crystal; symmetry; system; method; remark; result
CdI2-type HfS2; -; silver on the hafnium site (AgHf); r2SCAN+rVV10 with HSE06 band edges; "a lower state may be missing; such peaks were too low in GaN"; emission peak if radiative (hole capture at charge -2) 0.46 eV
InAl7N8; Cm, no. 8; lithium on the indium site (LiIn), ordered phase of the alloy; r2SCAN with HSE06 band edges + a polaron self-interaction correction; "an unsure finite-size correction; such peaks were too low in GaN"; emission peak if radiative (electron capture at charge -1) 1.67 eV
2H-MoSe2; -; strontium on the molybdenum site (SrMo); r2SCAN+rVV10 with HSE06 band edges; "not converged with the cell's size; such peaks were too low in GaN"; emission peak if radiative (hole capture at charge -2) 0.86 eV
tetragonal BaTiO3; P4mm; Ce on Ba's site; r2SCAN with HSE06 band edges; "the perfect host is probably unstable at 0 K; such peaks were too low in GaN; not checked against measurements"; emission peak if radiative (hole capture at charge +1) 1.17 eV